Computed values

compound & theory & remark & result \\
\hline
AlN(10-10) (P6_3mc)/SnO2(100) (P4_2/mnm) interface & r²SCAN+rVV10 & - & work of separation 2.79 J/m²; shortest distance across 1.82 Å; interface dipole -1.98 eV \\
NbN(10-10) (P-6m2)/LaMg(110) (Pm-3m) interface & r²SCAN+rVV10 & - & work of separation 2.48 J/m²; shortest distance across 2.30 Å; contact potential 2.20 eV \\
TiN(001) covered by Os(0001) & r²SCAN+rVV10 & - & work of separation 2.74 J/m²; work of adhesion (at most twice the metal's surface energy) 2.74 J/m²; contact angle 104 degrees; spacing 2.28 Å \\
Y2C(10-14) (R-3m)/Ti9Se2(100) (Pbam) interface & r²SCAN+rVV10 & - & work of separation 2.58 J/m²; shortest distance across 2.05 Å; contact potential -1.18 eV \\
Fm-3m SrF2(111) on Fm-3m PbS(111) & r²SCAN+rVV10 & - & work of separation 0.300 J/m²; shortest distance across 3.04 Å; interface dipole -0.191 eV \\
Cu(100) (Fm-3m)/Y2Ti2O7(100) (Fd-3m) interface & r²SCAN+rVV10 & this method failed a lab check: work of separation & work of separation 0.872 J/m² \\
CuI(110) (F-43m)/CuAlS2(110) (I-42d) interface & r²SCAN+rVV10 & - & work of separation 0.342 J/m²; shortest distance across 2.20 Å; interface dipole -0.658 eV \\
GaS(0001) (P6_3/mmc)/SrMg2Bi2(0001) (P-3m1) interface & r²SCAN+rVV10 & - & work of separation 0.259 J/m²; shortest distance across 2.99 Å; interface dipole 0.0278 eV \\
PdSb2(100) (Pa-3)/YOF(0001) (R-3m) interface & r²SCAN+rVV10 & this method failed a lab check: work of separation & work of separation 0.270 J/m² \\
Fd-3m ZrMo2(111) on P42/mnm MgSb2O6(101) & r²SCAN+rVV10 & this method failed a lab check: work of separation & work of separation 4.75 J/m² \\
Fm-3m Ir(111) on P42/mnm GeO2(100) & r²SCAN+rVV10 & this method failed a lab check: work of separation & work of separation 1.23 J/m² \\
Co2FeAl(110) (Fm-3m)/K2Te(110) (Fm-3m) interface & r²SCAN+rVV10 & this method failed a lab check: work of separation & work of separation 0.847 J/m² \\
TiO2(112) (I4_1/amd)/GaAs(110) (F-43m) interface & r²SCAN+rVV10 & - & work of separation 0.479 J/m²; shortest distance across 1.86 Å; interface dipole 0.147 eV \\
TaSb2(001) (C2/m)/ZrO2(11-1) (P2_1/c) interface & r²SCAN+rVV10 & this method failed a lab check: work of separation & work of separation 1.61 J/m² \\
SiGe(110) (F-43m)/CdTe(110) (F-43m) interface & r²SCAN+rVV10 & - & work of separation 1.11 J/m²; shortest distance across 2.52 Å; interface dipole 0.808 eV \\
IrO2(100) (P4_2/mnm)/Hf(0001) (P6_3/mmc) interface & r²SCAN+rVV10 & - & work of separation 7.44 J/m²; shortest distance across 1.98 Å; contact potential 1.53 eV \\